First-principles data

HSE run on monoclinic zirconium oxide, complex of interstitial hydrogen and a scandium-for-zirconium substitution (H_i–Sc_Zr), charge +1, spin 1/2, about C1 symmetry, nucleus: O with 2 Zr at 2.18 to 2.21 Å and 1 Sc at 2.27 Å, with the most spin (remark: a lower, rearranged state exists) finished: oxygen-17 hyperfine interaction tensor eigenvalue closest to zero = 76.9 MHz, ¹⁷O HFC principal value A_ii (second largest in magnitude) = 77.1 MHz, largest-magnitude principal value of the ¹⁷O hyperfine tensor = -287 MHz, core-polarisation term of the isotropic ¹⁷O HFCC = 103 MHz
r²SCAN run on amorphous In-Ga-Zn-O (In:Ga:Zn = 3:1:1), In atom (bonded to 5 O; 2.67 Å from the defect) at an O vacancy holding two H (charge +2; as one H on metal and a hydroxyl; the missing O was bonded to 1 In and 2 Ga; nearest metals Ga at 1.9 Å, Ga at 2.2 Å, In at 2.8 Å, In at 3.4 Å and In at 3.5 Å) (remark: such values missed their lab check, which had only other elements; a learned potential made the glass) finished: C_Q(¹¹⁵In) = -274 MHz, EFG asymmetry parameter η = 0.58
rev-vdW-DF2 run on Ti(CH3) adsorbed on Si/Ti-terminated C54-TiSi2(131) (axes a < b < c) (remark: this method missed its lab check) finished: formation energy w.r.t. Ti(s) + CH4(g) + H2(g) = -0.01 eV
optB88-vdW//rev-vdW-DF2 run on HCO adsorbed on Ru(0001) with an Cl precoverage of 5.9 nm⁻², surface cell area 1.02 nm² (remark: the same calculation in rev-vdW-DF2 missed its lab check on clean surfaces) finished: formation energy referenced to gas-phase CH4, H2O and H2 = 1.28 eV
optB88-vdW//rev-vdW-DF2 run on the reaction HCOOH* → CHOH* + O* on Mo(321) precovered with 5.4 I per nm², 1.11 nm² cell (remark: not checked against measurements; the layer rearranges into a higher form than its reference, and a lower one may exist) finished: ΔE of reaction with adsorbates at infinite separation = -0.97 eV
r2SCAN+rVV10 run on monoclinic (P21/c) Hf0.5Zr0.5O2 with Mg on 3.12% of the cation sites and Ta on 6.25% of the cation sites, stress-free, one quasi-random Zr15Hf14Ta2MgO64 cell finished: average Bader charge per Ta atom = 3.04 e, average Bader charge per Hf atom = 2.72 e, average Bader charge per Zr atom = 2.68 e, average Bader charge per Mg atom = 1.78 e, average Bader charge per O atom = -1.35 e
HSE run on 2H-molybdenum(IV) telluride, beryllium-for-molybdenum substitution (Be_Mo) (remark: a charge may not be stable) finished: highest stable charge state = 1 e
r²SCAN run on In-Ga-O in the amorphous phase (In:Ga at. ratio 1:1), In atom (bonded to 6 O; to 5 O without the defect; 2.91 Å from the defect) at interstitial H (charge -1; as a hydroxyl; nearest metals Ga at 2.6 Å, In at 2.7 Å, In at 2.9 Å, In at 2.9 Å and Ga at 2.9 Å) (remark: not checked against measurements; a learned potential made the glass; metals trap two of the electrons, and in HSE06 such forms are almost never as stable as charge +1; without the cell's charged background, about 0.2 eV higher per unit of positive charge; with the core hole its sign may differ) finished: initial-state In 1s binding energy relative to the average for indium in the defect-free film = 0.42 eV, ΔE_B(In 1s, initial state) with respect to the same site in the defect-free cell = 0.18 eV
PBEsol on r2SCAN geometries run on CoSi2 [Fm-3m], dissolved K, rich limits set by the pure elements or spontaneous vacancies, ignoring other compounds (remark: the same calculation in r2SCAN missed its lab check; this route is in doubt) finished: Co-rich equilibrium activation enthalpy of diffusion via V_Si, with its most stable site as the zero of energy = 1.25 eV, activation energy for Si-vacancy-mediated diffusion at equilibrium under Si-rich conditions, referenced to the most stable site = 3.03 eV
r²SCAN run on In-Zn-O in the amorphous phase (In:Zn at. ratio 2:1), In atom (bonded to 5 O; to 4 O without the defect; 2.59 Å from the defect) at an O vacancy holding two H (charge +2; as one H on metal and a hydroxyl; the missing O was bonded to 2 In and 2 Zn; nearest metals Zn at 2.2 Å, In at 2.2 Å, Zn at 2.3 Å, In at 2.6 Å and In at 2.9 Å) (remark: not checked against measurements; a learned potential made the glass; includes a lasting rearrangement of the glass; without the cell's charged background, about 0.2 eV higher per unit of positive charge; with the core hole its sign may differ) finished: initial-state In 1s binding energy relative to the average for indium in the defect-free film = 0.38 eV, ΔE_B(In 1s, initial state) with respect to the same site in the defect-free cell = 0.10 eV
r²SCAN run on Ga2O3 in the amorphous phase, Ga atom (bonded to 4 O at 1.82 to 1.86 Å) (the higher in coupling of 2 such), defect-free quenched configuration #8 (remark: such values missed their lab check; a learned potential made the glass) finished: ⁷¹Ga C_Q = -11.6 MHz, EFG asymmetry parameter η = 0.69
r2SCAN with HSE06 band edges run on c-boron monoarsenide, strontium-for-boron substitution (Sr_B) (remark: this method missed its lab check on levels) finished: no-phonon line energy for hole trapping by the defect in charge state -1 = 1.00 eV
r2SCAN+rVV10 run on (101)-oriented alpha-cristobalite SiO2 with 4.9 Q3 Si-OH surface sites per nm², band of the bend of OH bonded to Hf and Si (mixed with the Si-O stretch of OH bonded to Si; bend of OH bonded to Si; the higher in wavenumber of 2 such; 2 modes per cell) at the reacting site before the step Hf-O-H* + InMe3 → Hf-O-InMe2* + CH4 (earlier: HfCl4 binds at O-H and loses Cl as HCl, then H2O replaces the grafted group's Cl with OH, releasing HCl (three times)), cell area 1.6 nm² (remark: such values missed their lab check in r2SCAN+rVV10) finished: harmonic frequency ω of the band's lowest-frequency mode = 996 cm-1, harmonic wave number of the uppermost mode in the band = 1015 cm-1, harmonic infrared absorption frequency for surface-normal polarisation = 996 cm-1, harmonic wavenumber ν̃ probed by an in-plane electric field = 1005 cm-1
rev-vdW-DF2 run on the reaction Mo(N(CH3)2)* → Mo(CH3NCH2)* + H* on Mo/Si-terminated tetragonal MoSi2(110) (remark: the barrier may be too low, as DFT didn't follow the whole path) finished: carbon-hydrogen distance in the activated complex (bond being broken) = 1.74 Å, rigid-slab imaginary frequency at the first-order saddle point, given as a positive number = 701 cm-1, q_ads(TS), net Bader charge = 0.10 e, zero-point vibrational energy correction to the forward reaction barrier = -0.15 eV
rev-vdW-DF2 run on (CH3)2NNH2* → N(CH3)2* + NH2* on the Rh(111) surface with 1.9 (Cp) nm⁻² preadsorbed, surface cell area 1.57 nm² (remark: this method missed its lab check on clean surfaces' barriers) finished: forward barrier E_a,fwd, referenced to the adsorbed reactant = 0.30 eV
LC-ωPBE-D3(BJ)/SMD//B3LYP-D4 run on the aqueous cleavage of the Si-N bond of Si(CH3)(OH)2-NHSiH3 (a cluster model of SiCN) by HF2⁻ with NH4⁺, 3 further explicit waters, etchant at 1 mol/L, its parts already together, associative path (remark: this method missed its lab check; in ωB97M-V/SMD it lies below a neighboring minimum, so is no barrier from that side) finished: ΔG(TS3, Si–N cleavage) vs. separated reactants at 25 °C = 19.7 kJ mol⁻¹
HSE06 on r2SCAN+rVV10 geometries run on wurtzite AlN co-doped with Zn (8.33% of cation sites) and Zr (8.33% of cation sites), film orientation (0001), biaxial strain -3%, one Al40Zn4Zr4N48 SQS, switching path: uniform, via layered hexagonal (remark: not checked against measurements) finished: ferroelectric switching barrier = 577.3 meV per formula unit
RPBE//r2SCAN+rVV10 run on Si(100)-2×1 with the dangling bond of every dimer atom saturated by one F, etch step (*Si)2SiF2 + Cl2(g) → (*Si)SiClF2 + *SiCl (Cl2 breaking the Si-Si back bond; once the site has reacted with 1 F2), 1.18 nm² surface cell (remark: r2SCAN+rVV10 missed its lab check on barriers; a lower path may exist; for an etchant aimed at that atom, though a free one may go elsewhere) finished: activation energy from the adsorbed state = 0.76 eV, saddle-point energy relative to the separated-reactant asymptote = 0.93 eV, overall energy barrier (largest rise from any state to a later one) = 0.93 eV
PBEsol on r2SCAN geometries run on dinickel silicide [Pnma, No. 62], iridium-for-nickel substitution (Ir_Ni), most favorable crystallographically distinct site (remark: not checked against measurements) finished: defect formation energy of dissolved Ir, chemical potentials fixed by bulk Ir and bulk Ni = 0.16 eV
r2SCAN+rVV10//rev-vdW-DF2 run on ligand-loss step in which adsorbed Al(CH3CH(CH2)CH3)(EtCp) sheds its CH3CH(CH2)CH3 ligand, which stays adsorbed, leaving Al(EtCp)*, on the RuAl(110) surface terminated by both Al and Ru (remark: the same calculation in rev-vdW-DF2 missed its lab check; an adsorbate's ring lies on the surface, and has nearly left its metal; the slab's lower magnetic state isn't used) finished: forward barrier E_a,fwd, referenced to the adsorbed reactant = 0.61 eV
r²SCAN run on 3C-SiC [F-43m], Y on Si's site, charge +1, 2 unpaired electrons finished: on-site spring constant k_min of yttrium in the most compliant direction = 15.6 eV/Å², middle eigenvalue of the on-site force-constant matrix of Y = 17.1 eV/Å², Y self-force constant along the stiffest principal axis = 18.7 eV/Å²
r²SCAN run on Ga-Zn-O in the amorphous phase (Ga:Zn at. ratio 2:1), O atom (bonded to 3 Ga; 3.51 Å from the defect) at interstitial H (charge +1; as a hydroxyl; nearest metals Ga at 2.3 Å, Ga at 2.4 Å, Ga at 2.6 Å, Zn at 2.6 Å and Zn at 3.0 Å) (remark: not checked against measurements; a learned potential made the glass; without the cell's charged background, about 0.2 eV higher per unit of positive charge; with the core hole its sign may differ) finished: initial-state O 1s binding energy relative to the average for oxygen in the defect-free film = 0.29 eV, ΔE_B(O 1s, initial state) with respect to the same site in the defect-free cell = 0.05 eV
harmonic transition-state theory on RPBE//rev-vdW-DF2 run on bond scission in Ni(CH2CHCH2)2* to give Ni(CH2CHCH2)* and CH2CHCH2* on the NiAl(110) slab terminated by Al and Ni and precovered with nickel at 22.4 atoms/nm², surface cell area 0.94 nm² (remark: the barrier may be too high, as the path starts above the reactants' lowest state; the saddle has no imaginary mode on a rigid slab; the surface itself rearranges; the layer rearranges into a higher form than its reference, and a lower one may exist; the saddle is mainly another motion than the bond's breaking; may be too fast, as any rise to the separated fragments isn't counted) finished: common logarithm of the reaction probability per molecule striking the surface from the gas at 300 °C = 0.0
HSE run on N on O's site with added F near the interface of amorphous SiO2 on amorphous InGaZnO4 (model 2), 1.5 angstroms inside the InGaZnO4 (amorphous) from interface 1 (remark: one site in one model; the glass itself may hold the carrier; the defect moves or rebonds away from this site; includes a wider rearrangement of the stack; an unsure charge correction; its depth differs with its charge; this method missed its lab check) finished: E(+4/+3) − E_V, with E_V of amorphous InGaZnO4 = 1.80 eV, E(+3/0) − E_V, with E_V of amorphous InGaZnO4 = 1.89 eV
r²SCAN run on In-Zn-O in the amorphous phase (In:Zn at. ratio 1:1), In atom (bonded to 5 O; 3.88 Å from the defect) at an O vacancy (charge +2; the missing O was bonded to 2 In and 2 Zn; nearest metals In at 2.4 Å, In at 2.7 Å, Zn at 2.7 Å, Zn at 2.7 Å and Zn at 2.7 Å) (remark: such values missed their lab check, which had only other elements; a learned potential made the glass) finished: C_Q(¹¹⁵In) = 291 MHz, EFG asymmetry parameter η = 0.44
G₀W₀@r2SCAN + r2SCAN relaxation energies run on ScAl7N8 [Cm, No. 8], interstitial gold (Au_i), alloy with an ordered atomic arrangement (remark: a lower state may be missing; spin-orbit coupling matters here, and is left out; less sure for a partly filled d or f shell; the host's gap may be too narrow; not converged with the cell's size; not checked against measurements) finished: charge-state transition level (+/-) referenced to the VBM = 4.18 eV
r2SCAN ΔSCF run on wurtzite gallium(III) nitride [P63mc, No. 186], strontium-for-gallium substitution (Sr_Ga), charge -1, atom: Ga with 4 N at 1.88 to 1.98 Å, 3.2 Å from the defect (remark: such values missed their lab check, which had only other elements) finished: Ga 2p core-level shift relative to the perfect crystal = -0.52 eV, initial-state contribution to the Ga 2p core-level shift relative to the perfect crystal = -0.48 eV, final-state contribution to the Ga 2p core-level shift relative to the perfect crystal = -0.04 eV
r²SCAN run on In-Zn-O in the amorphous phase (In:Zn at. ratio 1:3), In atom (with a share of the trapped electrons; neighbours O at 2.19, 2.27, 2.28 and 2.29 Å; nearest metal Zn at 2.55 Å; 2.57 Å from the defect) at interstitial H (charge -1; as a hydroxyl; nearest metals In at 2.6 Å, Zn at 2.7 Å, In at 2.7 Å, Zn at 2.9 Å and Zn at 2.9 Å) (remark: a learned potential made the glass; it may ionize in a larger cell; metals trap two of the electrons, and in HSE06 such forms are almost never as stable as charge +1; includes a lasting rearrangement of the glass) finished: increase in s-electron count within the atomic sphere relative to the same atom without the defect = 0.15
r²SCAN run on W [Pm-3n], dissolved Zn (remark: this method missed its lab check on differences between solutes) finished: activation energy for vacancy-mediated diffusion at equilibrium, referenced to the most stable site = 6.61 eV
GGA-PBEsol run on perovskite SrHfO3 with 1 Bi for Sr and 1 Li for Sr in 8 formula units, lowest arrangement found, stress-free, space group Pm, pseudocubic axes a ≤ b ≤ c (remark: the same calculation in r2SCAN+rVV10 missed its lab check; the cell is polar, so this may be a frozen ferroelectric's response) finished: soft phonon frequency for polarization along a = 61 cm-1, soft-mode frequency along the b axis = 182 cm-1, soft phonon frequency for polarization along c = 30 cm-1, fractional soft-mode contribution to ε_ion along a = 0.24, soft-mode fraction of the ionic dielectric constant along b = 0.12, relative contribution of the soft mode to the lattice dielectric constant along c = 0.65
PBEsol + Landauer transport run on (101)-twinned MnP-type NiSi with Si replaced by Co at the twin boundary, areal solute density 1.98 atoms/nm² (remark: the same calculation in r2SCAN missed its lab check on pure metals' clean boundaries; a lower structure may exist; what a magnetic solute adds depends strongly on the functional; may not be converged) finished: specific resistance for spin-up electrons = 5.25 fΩ m², spin-down areal resistance = 6.28 fΩ m²
HSE06 on r2SCAN geometries run on extra Au atom in organosilicate low-k glass (SiCOH) with one methyl group bonded to each Si, charge q = 0, average of all cells (remark: not checked against measurements; the glass is a bond-switching model; a saddle is unconfirmed; a lower path may be missing) finished: energy barrier to migrate 10 Å from the most stable site = 1.18 eV